First-principles data

Formula; System; Functional; Remark; Activation barrier with respect to the separately adsorbed reactants [eV]
reaction Ru(cymene)(tmm)* + O* → Ru(CH2C(CH)CH2)(cymene)* + OH* on Ru(0001); cymene: p-cymene, tmm: trimethylenemethane; r2SCAN+rVV10//rev-vdW-DF2; the same calculation in rev-vdW-DF2 missed its lab check; 1.41
HCOOH* + Cl* → HCOO* + HCl* over Mo(110) at an Cl precoverage of 8.0 per nm²; A = 1.12 nm²; optB88-vdW//rev-vdW-DF2; "the same calculation in rev-vdW-DF2 missed its lab check on clean surfaces' barriers; the layer rearranges into a higher form than its reference, and a lower one may exist; the barrier may be far too high, as the path may not begin at the reactant's lowest pose"; 1.16